Calculated properties

| Compound | Space group | Case | Method | Remark | E_f [eV] |
|---|---|---|---|---|---|
| Al7As4Sb3 | R3m | neutral V_{Al} (site 2 of 7), 42-atom simulation cell, with respect to the elemental phases | MACE-MPA-0 (machine-learned potential) | - | 1.78 |
| InGaZnO4 | R3m | neutral Ga_{In}, 28-atom simulation cell, with respect to the elemental phases | DFT (PBEsol) | - | -0.27 |
| delafossite CuScO2 | R-3m | neutral V_{Sc}, 28-atom simulation cell, with respect to the elemental phases | SevenNet-0 (machine-learned potential) | - | 9.04 |
| SnSi5C6 | P3m1 | neutral Si_{Sn}, 48-atom simulation cell, with respect to the elemental phases | vdW-DF | doubtful: it includes the strain energy of another functional's geometry | -4.33 |
| B1 MgSe | - | neutral Cu_{i}, Se-rich limit, 54-atom supercell | DFT (PBE) | - | 1.83 |
| TaNbP2O10 | P4mm | neutral V_{O} (site 3 of 4), 28-atom simulation cell, with respect to the elemental phases | DFT (LDA) | doubtful: it includes the strain energy of another functional's geometry | 7.29 |
| Sb6SeTe8 | P1 | neutral V_{Te} (site 5 of 8), 30-atom simulation cell, with respect to the elemental phases | PBE+D3(BJ) | - | 1.48 |
| ScAl3C3 | P63/mmc | neutral V_{C} (5-fold site), 42-atom simulation cell, with respect to the elemental phases | DFT (PBEsol) | doubtful | 2.41 |
| Hg2Zn3S2Se3 | Cm | neutral V_{Se} (next to 1 Hg and 3 Zn), 30-atom simulation cell, with respect to the elemental phases | MACE-MPA-0 (machine-learned potential) | - | 2.26 |
| YInN2 | P4/mmm | neutral V_{N} (next to 4 In and 2 Y), 32-atom simulation cell, with respect to the elemental phases | DFT (PBEsol) | - | 1.31 |
| PbSiCTe | - | neutral Pb vacancy in a sheet, 36-atom cell, from the pure elements | DFT (PBEsol) | - | 3.27 |
| TaNbN2 | P-3m1 | neutral N vacancy (next to 6 Nb), under +1.2% of biaxial strain in the (0001) plane, 32-atom cell, from the pure elements | PET-OMat-S (machine-learned potential) | - | 1.95 |